two-atom system of uncharged Cl and Tl in free space, lowest electronic state found, relative to the separate atoms by scalar-relativistic r2SCAN (remark: not checked against measurements; lacks spin-orbit coupling, which matters here) -> potential energy of interaction with the atoms 1.6 Å apart 10.32 eV, potential energy of interaction with the atoms 1.8 Å apart 1.733 eV, potential energy of interaction with the atoms 2 Å apart -2.200 eV, potential energy of interaction with the atoms 2.2 Å apart -3.869 eV
ZrCuGeAs (P4/nmm, No. 129), r2SCAN structure by PBEsol + Boltzmann transport with a constant relaxation time (remark: the same calculation in r2SCAN missed its lab check on Hall coefficients for a constant mean free path; a component's sign depends on the scattering that is assumed; so anisotropic that a polycrystal's value can lie far from the mean) -> ordinary RH (B ∥ a, B → 0, 295 K) -12.6 ×10⁻¹⁰ m³/C, ordinary part of the weak-field Hall coefficient at 295 K for H//c (RH < 0 if electron-like) 2.03 ×10⁻¹⁰ m³/C, direction-averaged ordinary low-field Hall coefficient RH at 295 K (negative for electrons) -7.70 ×10⁻¹⁰ m³/C
gaseous germanium dichloride (GeCl2), Ge atom (bonded to 2 Cl), isolated molecule by PBEsol ΔSCF on r2SCAN+rVV10 geometries (remark: a 3p hole stands in for the 3d one) -> Ge 3d5/2 binding energy (referenced to the vacuum level, calibrated to one measured line) 38.44 eV, Ge 3d5/2 CLS relative to Ge coordinated to 4 H in an isolated GeH₄ molecule 1.59 eV
sinoite (Si₂N₂O), Fe-on-Si substitution, charge -2, spin 2, about C1 symmetry, nucleus: Si with 1 O at 1.64 Å and 3 N at 1.64 to 1.75 Å, 3.04 Å from the atom with the most spin by PBEsol on HSE06 geometries (remark: the isotropic part lacks core polarization) -> ²⁹Si Fermi contact term 2.49 MHz, anisotropic HF interaction constant b for ²⁹Si (defined by A∥ = a + 2b) -0.46 MHz
(010)-oriented monoclinic HfO₂ between two (001)-oriented TiN electrodes, model's 4 O atoms bonded to two Hf in the monoclinic HfO2(010) in a stack by PBEsol on r2SCAN geometries (remark: atoms' shifts narrowly missed their lab check; one small model of the interface; the stack has a lower, rebuilt form; the shift's zero is unsure by a few tenths of an eV) -> mean ΔEB(O 1s) (initial state, relative to mean EB at 3–5.5 Å from the metal in monoclinic HfO₂(010)) -0.49 eV, min ΔE_init(O 1s) relative to the mean binding energy 3–5.5 Å from the metal in monoclinic HfO₂(010) -1.00 eV, highest O 1s binding energy shift excluding final-state effects, measured from the average line 3 to 5.5 Å away from the metal in monoclinic HfO₂(010) -0.15 eV
aqueous-phase ligand exchange between [NbOF₂(OH)(H₂O)₂] and HF yielding [NbOF₃(H₂O)₂] + H₂O by ωB97M-V/C-PCM//B3LYP-D4 with no outer waters (remark: not checked against measurements, and ωB97M-V/SMD's mean absolute error on binding constants is 8.1 log units) -> common logarithm of the reaction equilibrium constant at 25 °C 6.6
bare Ru(0001), reaction AlCl3 → AlCl2* + Cl*, 1.01 nm² cell by RPBE//r2SCAN+rVV10 (remark: r2SCAN+rVV10 missed its lab check on barriers) -> energy barrier with respect to the adsorbed state 0.07 eV, transition-state energy relative to the separated reactants -1.04 eV
gaseous TaF5(py)⁻, doublet, anion of: pentafluoro(pyridine)tantalum by ωB97X-D3(BJ) -> widest F–Ta–N angle 180 deg
amorphous In-Zn oxide (In:Zn = 1:5), O atom (neighbours Zn at 1.96 Å (which has 4 O), Zn at 1.98 Å (4 O), Zn at 2.13 Å (4 O), In at 2.17 Å (5 O); 2.84 Å from the defect) at an O vacancy (charge 0; the missing O was bonded to 4 Zn; nearest metals Zn at 1.7 Å, Zn at 1.9 Å, Zn at 2.1 Å, Zn at 2.8 Å and Zn at 2.9 Å) by DFT-r2SCAN (remark: such values missed their lab check; a learned potential made the glass; it may ionize in a larger cell; the sign means little, as η is near 1) -> ¹⁷O quadrupole coupling C_Q (eQV_zz/h) -4.25 MHz, asymmetry ηQ of the quadrupole coupling tensor 0.97
acid ionization [Ta(O₂)(OH)₃(H₂O)₂](aq) ⇌ H⁺(aq) + [Ta(O₂)(OH)₄(H₂O)]⁻(aq), ligand, in any protonation state: peroxide by PBE0-D3(BJ)/SMD//B3LYP-D4 with 12 explicit outer waters (remark: the same calculation in ωB97M-V/SMD missed its lab check; the method's mean absolute error on like measurements is 2.2 log units) -> −log₁₀ Ka (T = 25 °C) 3.7
two-atom system of uncharged Sc and Cu in free space, lowest electronic state found, head-on collision, by centre-of-mass energy by scalar-relativistic r2SCAN (remark: not checked against measurements) -> internuclear separation at closest approach for E = 1000 eV 0.514 Å, internuclear separation at closest approach for E = 3000 eV 0.3488 Å
the gas-phase ligand exchange Al(CH3CH(CH3)O)(CH3)2 + SiH3N(CH3)2 → Al(CH3CH(CH3)O)(N(CH3)2)(CH3) + SiH3CH3 by transition-state theory with Eckart tunneling on ωB97M-V//ωB97X-D3(BJ) (remark: not checked against measurements) -> log10 of the high-pressure-limit rate constant (cm³ molecule⁻¹ s⁻¹) at 100 °C -20.0, log10 of the high-pressure-limit rate constant (cm³ molecule⁻¹ s⁻¹) at 200 °C -19.5, log10 of the high-pressure-limit rate constant (cm³ molecule⁻¹ s⁻¹) at 300 °C -19.1, log10 of the high-pressure-limit rate constant (cm³ molecule⁻¹ s⁻¹) at 400 °C -18.9
interstitial H atom in the vicinity of the a-HfO₂/a-InGaZnO₄ interface, 5.8 Å into the amorphous InGaZnO4 from interface 2, bonded to 1 O at charge +1, bonded to 1 O at charge -1 by DFT-HSE06 (remark: one site in one model; one charge is only metastable; the glass itself may hold the carrier; the H stays a proton, with its electrons on the stack's own atoms; this method missed its lab check; includes rebonding) -> total mass-weighted displacement, +1/-1 15.4 amu^½ Å
PtAg₃ (Pm3̄m, No. 221), r2SCAN structure by LAK -> Sharvin conductance per unit area through the (001) plane 0.691 ×10¹⁵ S/m², Sharvin conductance per unit area through the (110) plane 0.724 ×10¹⁵ S/m², Sharvin conductance per unit area through the (111) plane 0.708 ×10¹⁵ S/m²
near-interface Ge dangling bond backed by three Ge, GeO₂ on Ge(001), 0.9 Å into the Ge from interface 1, total charge 0, reaction: Ge• + HF → Ge-F + H by HISS (remark: one path at one site in one model; a route with other bond changes is lower; more than one step, with one saddle converged; not checked against measurements) -> ΔE‡ (forward) 1.79 eV, back-reaction barrier, Eb,rev 0.06 eV
gaseous IrCp(PMe3)⁺, doublet, cation of: (cyclopentadienyl)(trimethylphosphine)iridium by ωB97X-D3(BJ) -> net Hirshfeld charge on the Ir atom 0.21 e, Hirshfeld fragment charge of Cp 0.32 e, Hirshfeld charge on the trimethylphosphine ligand 0.47 e, Hirshfeld spin population on the Ir atom 0.67, Hirshfeld ρ_spin(Cp) 0.25, sum of Hirshfeld atomic spin populations over the PMe3 ligand 0.08